Calculated properties

[r2SCAN+rVV10] TiN(111) with a complete NH monolayer at the would-be N positions, F atom (bonded to Ti of the surface) of reacted NF3 (split into F2HN (with H from the slab, with no bond to the surface) and F (on Ti)), coverage 1.08 per nm² (remark: an idealized termination; other products may be lower): d(F–Ti_surf) = 1.79 Å, height relative to the topmost heavy atom of the surface before adsorption = 2.4 Å